DFT results

When alpha-TiAu is calculated with r2SCAN, the resistivity times mean free path, ρλ (in the basal plane) is 11.26 10⁻¹⁶ Ω m² and the resistivity times mean free path, ρλ (along c) is 27.10 10⁻¹⁶ Ω m².